Q: What does r2SCAN + Landauer transport give for fluorine at the symmetric [001] tilt boundary Σ13 (510) of bcc tungsten (interstitial dopant, areal concentration 1.3×10¹⁸ m⁻²) (remark: this method missed its lab check on pure metals' clean boundaries; may not be converged)?
A: The change in specific resistance relative to the clean grain boundary is 0.505 fΩ m², the area-specific resistance is 1.29 fΩ m², the average reflection probability R is 53.2 % and the ballistic Landauer conductance per unit area is 0.4116 ×10¹⁵ S/m².